DFT results

lithium barium actinium oxide (LiBaAcO3) [Cmcm]
functional: r2SCAN shifted to the HSE06 gap
refractive index at long wavelengths: 1.90
electronic permittivity: 3.62
refractive index at 589 nm: 1.94
birefringence at long wavelengths: 0.051
birefringence at 589 nm: 0.054
Abbe number: 36

Se2F [P1]
functional: r2SCAN+rVV10 shifted to the HSE06 gap
refractive index at long wavelengths: 2.69
electronic permittivity: 7.26
refractive index at 589 nm: 3.43
birefringence at long wavelengths: 0.971
birefringence at 589 nm: 2.296
onset of direct absorption at 1 per μm: 1.88 eV